DFT results

HSE06 on r²SCAN geometries predicts that a Zn atom (bonded to 4 O at 1.89 to 2.14 Å) in InGaZnO4 in the amorphous state (quenched, defect-free, sample ID 6) (remark: such values missed their lab check; a learned potential made the glass) has a ⁶⁷Zn quadrupole coupling constant (C_Q) of 20.7 MHz.
HSE06 on r²SCAN geometries gives a Zn atom (bonded to 4 O at 1.93 to 1.98 Å) (the higher in coupling of 2 such) in non-crystalline In-Zn oxide of metal composition In:Zn = 1:1 (quenched, defect-free, sample ID 3) (remark: such values missed their lab check; a learned potential made the glass) a ⁶⁷Zn quadrupole coupling constant (C_Q) of 29.3 MHz.
r2SCAN meta-GGA predicts that a Zn atom (bonded to 4 O at 1.94 to 2.09 Å) in amorphous In-Ga-Zn-O (In:Ga:Zn = 1:1:2) (quenched, defect-free, sample ID 6) (remark: such values missed their lab check; a learned potential made the glass; the sign means little, as η is near 1) has a ⁶⁷Zn quadrupole coupling constant (C_Q) of -9.2 MHz and an EFG asymmetry parameter η of 0.95.
r2SCAN meta-GGA predicts that a Zn atom (bonded to 5 O; to 4 O without the defect; 3.02 Å from the defect) at an O vacancy (charge +2; the missing O was bonded to 2 In and 2 Zn; nearest metals Zn at 2.0 Å, Zn at 2.4 Å, In at 2.4 Å, In at 2.7 Å and Zn at 3.0 Å) in amorphous In-Ga-Zn-O (In:Ga:Zn = 5:1:6) (remark: such values missed their lab check; a learned potential made the glass; the sign means little, as η is near 1) has a ⁶⁷Zn quadrupole coupling constant (C_Q) of -24.8 MHz and an EFG asymmetry parameter η of 0.92.
LAK on r²SCAN geometries gives a Zn atom (bonded to 5 O; 3.76 Å from the defect) at an O vacancy (charge +2; the missing O was bonded to 1 In and 3 Zn; nearest metals Zn at 1.9 Å, In at 2.6 Å, Zn at 2.7 Å, Zn at 2.7 Å and Zn at 3.1 Å) in non-crystalline In-Zn oxide of metal composition In:Zn = 1:3 (remark: such values missed their lab check; a learned potential made the glass) a ⁶⁷Zn quadrupole coupling constant (C_Q) of 14.1 MHz.
HSE06 on r²SCAN geometries gives a Zn atom (neighbours O at 1.91, 1.92, 2.01 and 2.04 Å; nearest metal Zn at 2.73 Å; 3.79 Å from the defect) at interstitial H (charge +1; as a hydroxyl; nearest metals Ga at 2.4 Å, Ga at 2.5 Å, Zn at 2.8 Å, Zn at 2.9 Å and Zn at 3.3 Å) in non-crystalline Ga-Zn oxide of metal composition Ga:Zn = 2:1 (remark: such values missed their lab check; a learned potential made the glass; includes a lasting rearrangement of the glass) a ⁶⁷Zn quadrupole coupling constant (C_Q) of 32.8 MHz and an EFG asymmetry parameter η of 0.28.
HSE06 on r²SCAN geometries predicts that a Zn atom (bonded to 4 O; 3.95 Å from the defect) at interstitial H (charge -1; as a hydroxyl; nearest metals Zn at 2.3 Å, Zn at 2.4 Å, In at 2.5 Å, In at 2.7 Å and In at 3.3 Å) in amorphous In-Ga-Zn oxide (In:Ga:Zn = 2:1:2) (remark: such values missed their lab check; a learned potential made the glass; metals trap two of the electrons, and in HSE06 such forms are almost never as stable as charge +1; includes a lasting rearrangement of the glass) has a ⁶⁷Zn quadrupole coupling constant (C_Q) of -21.2 MHz.
r2SCAN meta-GGA predicts that a Zn atom (bonded to 4 O; 3.86 Å from the defect) at interstitial H (charge -1; as a hydroxyl; nearest metals Zn at 2.5 Å, Zn at 2.5 Å, Zn at 2.5 Å, Zn at 2.6 Å and Zn at 3.1 Å) in amorphous In-Ga-Zn oxide (In:Ga:Zn = 1:1:4) (remark: such values missed their lab check; a learned potential made the glass; metals trap two of the electrons, and in HSE06 such forms are almost never as stable as charge +1) has a ⁶⁷Zn quadrupole coupling constant (C_Q) of 19.5 MHz and an EFG asymmetry parameter η of 0.35.
r2SCAN meta-GGA gives a Zn atom (bonded to 5 O; 3.64 Å from the defect) at an O vacancy holding one H (charge -1; as H on metal; the missing O was bonded to 2 In and 2 Zn; nearest metals Zn at 1.9 Å, Zn at 2.0 Å, In at 2.2 Å, In at 2.4 Å and Zn at 3.3 Å) in non-crystalline In-Zn oxide of metal composition In:Zn = 1:2 (remark: such values missed their lab check; a learned potential made the glass; it may ionize in a larger cell; metals trap two of the electrons, and in HSE06 such forms are almost never as stable as charge +1) a ⁶⁷Zn quadrupole coupling constant (C_Q) of -23.3 MHz and an EFG asymmetry parameter η of 0.39.
HSE06 on r²SCAN geometries predicts that a Zn atom (with a share of the trapped electrons; neighbours O at 2.00, 2.02 and 2.07 Å; nearest metal Ga at 2.38 Å; 3.23 Å from the defect) at interstitial H (charge -1; as a hydroxyl; nearest metals Ga at 2.3 Å, Zn at 2.4 Å, Ga at 2.7 Å, Ga at 2.8 Å and Zn at 2.9 Å) in non-crystalline Ga-Zn oxide of metal composition Ga:Zn = 1:2 (remark: such values missed their lab check; a learned potential made the glass; metals trap two of the electrons, and in HSE06 such forms are almost never as stable as charge +1) has a ⁶⁷Zn quadrupole coupling constant (C_Q) of -26.7 MHz and an EFG asymmetry parameter η of 0.64.
r2SCAN meta-GGA gives a Zn atom (bonded to 4 O at 1.88 to 2.08 Å) in non-crystalline Ga-Zn oxide of metal composition Ga:Zn = 1:1 (quenched, defect-free, sample ID 1) (remark: such values missed their lab check; a learned potential made the glass) a ⁶⁷Zn quadrupole coupling constant (C_Q) of 37.4 MHz and an EFG asymmetry parameter η of 0.55.
LAK on r²SCAN geometries predicts that a Zn atom (bonded to 4 O; 3.43 Å from the defect) at an O vacancy (charge 0; the missing O was bonded to 1 In and 3 Zn; nearest metals In at 1.2 Å, Zn at 2.0 Å, Zn at 2.4 Å, Zn at 2.8 Å and Zn at 3.3 Å) in amorphous In-Ga-Zn-O (In:Ga:Zn = 3:1:1) (remark: such values missed their lab check; a learned potential made the glass) has a ⁶⁷Zn quadrupole coupling constant (C_Q) of 41.7 MHz.
r2SCAN meta-GGA predicts that a Zn atom (bonded to 4 O; 3.55 Å from the defect) at an O vacancy holding one H (charge +1; as H on metal; the missing O was bonded to 1 In, 1 Ga and 1 Zn; nearest metals Ga at 1.8 Å, In at 2.1 Å, Zn at 2.5 Å, Ga at 2.8 Å and Zn at 3.4 Å) in amorphous In-Ga-Zn-O (In:Ga:Zn = 1:2:1) (remark: such values missed their lab check; a learned potential made the glass) has a ⁶⁷Zn quadrupole coupling constant (C_Q) of 28.8 MHz and an EFG asymmetry parameter η of 0.33.
LAK on r²SCAN geometries predicts that a Zn atom (neighbours O at 1.97, 1.98, 2.00 and 2.16 Å; nearest metal Zn at 2.83 Å; 2.3 Å from the defect) at an O vacancy (charge +2; the missing O was bonded to 2 In and 2 Zn; nearest metals Zn at 2.3 Å, In at 2.5 Å, Zn at 2.6 Å, In at 3.1 Å and In at 3.3 Å) in amorphous In-Ga-Zn-O (In:Ga:Zn = 4:2:3) (remark: such values missed their lab check; a learned potential made the glass; the sign means little, as η is near 1) has a ⁶⁷Zn quadrupole coupling constant (C_Q) of -12.3 MHz and an EFG asymmetry parameter η of 0.93.
HSE06 on r²SCAN geometries predicts that a Zn atom (bonded to 4 O; 2.82 Å from the defect) at interstitial H (charge +1; as a hydroxyl; nearest metals Zn at 2.4 Å, Zn at 2.5 Å, In at 2.6 Å, Ga at 2.6 Å and In at 2.7 Å) in amorphous In-Ga-Zn-O (In:Ga:Zn = 1:3:2) (remark: such values missed their lab check; a learned potential made the glass) has a ⁶⁷Zn quadrupole coupling constant (C_Q) of 23.4 MHz.
LAK on r²SCAN geometries predicts that a Zn atom (bonded to 4 O at 1.89 to 2.09 Å) in amorphous In-Ga-Zn-O (In:Ga:Zn = 4:1:1) (quenched, defect-free, sample ID 4) (remark: such values missed their lab check; a learned potential made the glass; the sign means little, as η is near 1) has a ⁶⁷Zn quadrupole coupling constant (C_Q) of -22.8 MHz.